Computed values

[binary-encounter-Bethe (BEB) theory on G0W0 levels//ωB97X-D3(BJ)] gaseous 2-C5F8, name: octafluoro-2-pentyne (remark: not checked against measurements): total ionization cross section at an incident electron energy of 15 eV = 0.328 Å², total ionization cross section at an incident electron energy of 20 eV = 2.07 Å², total ionization cross section at an incident electron energy of 30 eV = 6.90 Å², total ionization cross section at an incident electron energy of 50 eV = 12.6 Å², total ionization cross section at an incident electron energy of 70 eV = 15.1 Å², total ionization cross section at an incident electron energy of 100 eV = 16.3 Å²
[binary-encounter-Bethe (BEB) theory on G0W0 levels//ωB97X-D3(BJ)] gaseous RuOF4, name: tetrafluorooxoruthenium (remark: not checked against measurements): total ionization cross section at an incident electron energy of 15 eV = 0.117 Å², total ionization cross section at an incident electron energy of 20 eV = 1.56 Å², total ionization cross section at an incident electron energy of 30 eV = 4.75 Å², total ionization cross section at an incident electron energy of 50 eV = 8.19 Å², total ionization cross section at an incident electron energy of 70 eV = 9.67 Å², total ionization cross section at an incident electron energy of 100 eV = 10.4 Å²